Fe2Ti3V(PO4)6 in P1 | r²SCAN+U | μ_V: -1.51 μ_B
LaMgPH2 in P4mm | r²SCAN shifted to the HSE06 gap | zero-frequency electronic refractive index: 2.77 | clamped-ion dielectric permittivity ε(∞): 7.65 | index of refraction n for 589 nm light: 3.31 | Δn(λ → ∞): 0.403 | birefringence (λ = 589 nm): 0.760 | optical absorption edge at 1 μm⁻¹ (direct transitions only): 1.91 eV
K2WO4 in C2/m | DFT (r2SCAN) | hole effective mass along a direction 24° from [101]: 3.2 m_e | hole effective mass along a direction 6° from [10−1]: 3.9 m_e | effective mass of holes in the b direction: 5.6 m_e
Nb3CrRu2 in P4/mmm | DFT (r2SCAN) | formation energy from the elements: -0.18 eV atom⁻¹
La8RuIn2 in C2/m | DFT (r2SCAN) | calculated band-gap energy: 0.00 eV
PdCu6Ga in P-6m2 | DFT (r2SCAN) | average Bader charge of Pd: -0.43 e | average Bader charge of Cu: 0.03 e | average Bader charge of Ga: 0.25 e
KYB12 in Fm-3m | DFT (r2SCAN) | lightness (L*): 65 | a*: -3 | CIE 1976 b* coordinate: 1 | C* value in CIELAB color space: 3
V2O4F in Cc | r²SCAN+U | nearest-neighbour V–O distance: 1.63 Å | nearest-neighbour V–F distance: 1.82 Å
K2CrH2F8 in P2_1/c | r²SCAN+U | onset of opposite-spin states below the top of the valence band: 1.53 eV | energy of the other spin channel's band edge above the conduction band minimum: 1.46 eV
V12Sn3Sb in Pmmm | DFT (r2SCAN) | mean Bader atomic volume of vanadium: 13.0 Å3 | mean Bader atomic volume of tin: 22.7 Å3 | mean Bader atomic volume of antimony: 23.2 Å3
12R-Rb2LiFeF6 in R-3m | r²SCAN+U | mean Bader atomic volume of rubidium: 22.9 Å3 | mean Bader atomic volume of lithium: 3.1 Å3 | mean Bader atomic volume of iron: 7.1 Å3 | mean Bader atomic volume of fluorine: 14.4 Å3
Ti2MoAl3 in Cmmm | DFT (r2SCAN) | μ_0M_s: 0.033 T | Fermi-level spin polarization: 5 %
GaHf4Se8 in R-3m | r²SCAN+rVV10 | real part of the dielectric constant at a wavelength of 633 nm: 14 | imaginary relative permittivity (2nk) at 633 nm: 3.4
V12GaAs3 in Pmmm | DFT (r2SCAN) | reflectance at a wavelength of 450 nm: 60 % | reflectance at a wavelength of 550 nm: 61 % | reflectance at a wavelength of 633 nm: 62 % | reflectance at a wavelength of 650 nm: 61 %
SrPd6In6 in Immm | DFT (r2SCAN) | interband imaginary permittivity ε″ at 3 eV: 9.6 | interband imaginary permittivity ε″ at 5 eV: 5.3
AcNiReO6 in P312 | r²SCAN+U | O quadrupolar coupling magnitude: 1.30 MHz | highest NQR transition frequency for O: 0.386 MHz
CrSnO4 in I-4m2 | r²SCAN+U | Cr spin moment magnitude (with SOC): 1.90 μ_B | net spin magnetic moment including spin–orbit interaction: 2.00 μB per formula unit
Mg3Ni3PtO8 in R-3m | hybrid DFT (HSE06) | largest absolute integrated magnetization in any Ni atomic sphere: 1.72 μ_B | largest absolute integrated magnetization in any O atomic sphere: 0.12 μ_B
CaLa2GaN in P4/mmm | r²SCAN+rVV10 | mean Bader atomic volume of calcium: 14.8 Å3 | mean Bader atomic volume of lanthanum: 24.9 Å3 | mean Bader atomic volume of gallium: 42.9 Å3 | mean Bader atomic volume of nitrogen: 16.0 Å3
BaZnSn2F8 in P-1 | r²SCAN+rVV10 | mean Bader atomic volume of barium: 23.3 Å3 | mean Bader atomic volume of zinc: 9.1 Å3 | mean Bader atomic volume of tin: 20.3 Å3 | mean Bader atomic volume of fluorine: 13.8 Å3
C8H10Cl2O2Ru in P-1 | r²SCAN+rVV10 | C44: 15.8 GPa | C55: 10.3 GPa | C66: 9.2 GPa | C14: -2.7 GPa | C15: -3.8 GPa | C16: -3.7 GPa
Fe4CoGa2 in R-3m | DFT (r2SCAN) | logarithmic volume derivative of the magnetic moment: 0.85 | inverse volume compressibility: 151 GPa
Nb6VSn in Pm-3 | DFT (r2SCAN) | lightness (L*): 83 | a*: -1 | CIE 1976 b* coordinate: 3 | C* value in CIELAB color space: 3
InSn2SbSe5 in Cmc2_1 | r²SCAN+rVV10 | density of states effective mass of holes: 2.1 m_e | effective DOS Nv (T = 300 K): 7.9e+19 per cm³ | energy separation between the two highest valence bands: 0.06 eV